Simulation summary

PBEsol+DMFT gives Ti2InN [P63/mmc, #194] a largest lasting moment of a d shell in the paramagnet of 0.108 μB and a largest instantaneous moment of a d shell of 1.562 μB. PET-OMat-S (machine-learned potential) gives Zr substituting for Ti in HfTiIr4Zn2 [P4/mmm] (1 in 4) a substitution energy of 0.18 eV. MS1 predicts that the point defect Se_Cl in Cs2PuCl6 (dicesium hexachloroplutonate) [P-3m1, #164] (1 out of 18) (remark: doubtful: the cells may be in different spin or electronic states, so their differences needn't come from the stated change) has a largest spin moment on one atom of 4.194 μB. MS0 predicts that a two-dimensional crystal of HfNbSnS6 [P312, #149] (1 ML) has a density of states within about 0.2 eV of the Fermi level of 0.229 states/eV per atom. HSE06 hybrid DFT predicts that tavorite LiNiSO4F has a lattice constant a of 5.127 Å, a lattice constant b of 5.386 Å and a lattice constant c of 7.217 Å. SOGGA gives the Sr6Pt2Au(10-10) surface [P-31m, #162] (12.9 Å thick film) (remark: doubtful) a density of states within about 0.2 eV of the Fermi level of 0.524 states/eV per atom. DFT (PBEsol) predicts that the point defect N_O in Ca4OCl6 [P63mc, #186] (1 out of 4) has a calculated widest gap near the Fermi level of 3.946 eV and a calculated gap between filled and empty levels of 0.000 eV. r2SCAN meta-GGA gives Hf5Al2N3 [R-3m, #166] a density of states within about 0.4 eV of the Fermi level of 0.312 states/eV per atom. TM predicts that a neutral Pt interstitial in Ba2IrPt3Ge4 [P-4m2] (30-atom cell) has a density of states within about 0.4 eV of the Fermi level of 0.487 states/eV per atom. r2SCAN meta-GGA gives TaNbWMo3 [P21/m, #11] a volume of 16.4 Å³/atom. DFT-LDA predicts that MgYSc4Se8 [R3m, #160] has a density of states within about 0.4 eV of the Fermi level of 0.519 states/eV per atom. DFT (PBEsol) predicts that the point defect Rb_i^{×} in RbScTe2 [P63/mmc, #194] (32-atom supercell) (remark: doubtful) has a net spin moment of the cell of 0.245 μB and a largest spin moment on one atom of 0.021 μB.